Computed values

Q: What does r²SCAN ΔSCF give for an O atom (bonded to 3 Al at 1.78 to 1.82 Å; 2.7 Å from the defect's centre; 3.8 Å into the amorphous Al2O3 from the electrode's outer plane) at an O vacancy (3.9 Å into the amorphous Al2O3 from the electrode's outer plane) in a stack of TiN(001)/a-Al2O3/TiN(001) stack with 5.2 extra O atoms per nm² (remark: atoms' shifts narrowly missed their lab check; one small model of the interface; the stack has a lower, rebuilt form)?
A: The XPS binding-energy shift of O 1s from the same atom's defect-free value is 0.76 eV.

Q: What does HSE06 give for interstitial F in amorphous InGaZnO4 of low density (5.24 g/cm³) (at a site where it rests at charge -1 as a fluoride ion, with F bonded to Zn at 2.21 Å, In at 2.22 Å, In at 2.63 Å, Fermi level at the conduction band minimum, against ½F2) (remark: a learned potential made the glass; not checked against measurements; one site in one model)?
A: The formation energy of the defect in the -1 charge state is -3.48 eV.